DFT results

## bare cubic TaN(100), distorted, surface Ta atom (bonded to 5 N, and to Si of the adsorbate; 0.6 Å below the adsorbate-free surface's top heavy atom) beside reacted SiHCl3 (split into Cl2HSi (on Ta) and Cl (on Ta)), coverage 0.65 per nm²
RPBE ΔSCF on r2SCAN+rVV10 geometries results
remark: its lab check passed, but had no case like this; the thin slab distorts; the surface is metastable, as it has a lower form; the slab is probably too thin, so it may be 0.4 eV off; its calibration, in a metal, may not carry over; other products may be lower
tantalum 4f7/2 electron binding energy below the Fermi level after calibration against a single experimental peak: 23.49 eV

## pristine Ta(110), surface Ta atom (bonded to H and 10 Ta; level with the adsorbate-free surface's top heavy atom; one of 2 alike) beside reacted EtSH (split into C2H5S (on Ta) and H (on Ta)), 0.81 nm⁻² coverage
r2SCAN ΔSCF on r2SCAN+rVV10 geometries results
remark: its lab check passed, but had no case like this; other products may be lower
tantalum 4f7/2 electron binding energy below the Fermi level after calibration against a single experimental peak: 22.04 eV
Ta 4f7/2 binding energy shift relative to the substrate peak: 0.47 eV
initial-state part of BE(Ta 4f7/2) − BE(substrate Ta 4f7/2): 0.57 eV
Ta 4f7/2 XPS shift due to final-state effects, measured from the substrate's own peak: -0.10 eV

## pristine Ru(0001), Ta atom (bonded to 5 F, and to Ru of the surface) of intact adsorbed TaF5, 0.99 nm⁻² coverage
PBEsol ΔSCF on r2SCAN+rVV10 geometries results
remark: its lab check passed, but had no case like this; its calibration, in a metal, may not carry over; less sure for a transition metal in a compound
tantalum 4f7/2 electron binding energy below the Fermi level after calibration against a single experimental peak: 25.37 eV

## OH-terminated α-cristobalite SiO2(101) bearing 4.9 single Si–OH groups per square nanometer, Ta atom (in Cl3HOTa; bonded to O and 3 Cl, and to 2 O of the surface) of the adsorbed product of the step O-TaCl4* + H2O → O-TaCl3(OH)* + HCl (earlier: TaCl5 binds at O-H and loses Cl as HCl), 0.61 nm⁻² coverage
PBEsol ΔSCF on r2SCAN+rVV10 geometries results
remark: its lab check passed, but had no case like this; its calibration, in a metal, may not carry over; the product may have lower forms; less sure for a transition metal in a compound
Ta 4f7/2 XPS binding energy referred to the vacuum level of the surface before adsorption and calibrated to a single measured peak: 32.58 eV

## bare, unpassivated (110) RuAl, Ta atom (bonded to 5 N, and to 2 Al of the surface) of intact adsorbed Ta(NMe2)5, 1.00 nm⁻² coverage
RPBE ΔSCF on r2SCAN+rVV10 geometries results
remark: its lab check passed, but had no case like this; its calibration, in a metal, may not carry over; at best metastable, as a reacted form is lower; less sure for a transition metal in a compound
tantalum 4f7/2 electron binding energy below the Fermi level after calibration against a single experimental peak: 24.16 eV